Computed values

## TbH$_3$ [Pm-3n], element: H
r²SCAN results
remark: 4f moments left out
change of the cell's net moment with one H atom removed: 0.00 μB